a-Al2O3 (7.2 OH/nm²) bearing O-MoOF3* from O-H* + MoOF4 → O-MoOF3* + HF, H2 adsorbed, lateral cell area: 1.11 nm² by r²SCAN+rVV10 (remark: one patch of a glass that a learned potential made; the slab has a lower form) → shortest H–Al distance between the molecule and the surface (H in the molecule, Al in the surface) 2.57 Å, adsorbate net charge from Bader analysis 0.00 e